r2SCAN+rVV10 run on fluorinated monoclinic HfO2(-111) surface (18.3 F/nm²), N atom (bonded to 2 C and Ta; N-C 1.45 to 1.46 Å, N-Ta 1.94 Å; one of 2 alike) of intact adsorbed Ta(NMe2)5, θ = 0.76 nm⁻² (remark: the surface is metastable, as it has a lower form; a bond of the surface opens) finished: vertical distance above the highest heavy atom of the adsorbate-free surface = 4.0 Å
r2SCAN+rVV10 run on uncovered (111) face of CoSi2 with a terminal silicon–cobalt–silicon trilayer, Ti atom (in Br3Ti; bonded to 3 Br, and to 4 Si and 3 Co of the surface) of reacted TiBr4 (split into Br3Ti (on Co and Si) and Br (on Co and Si)), θ = 0.91 nm⁻² (remark: other products may be lower) finished: vertical distance above the highest heavy atom of the adsorbate-free surface = 1.4 Å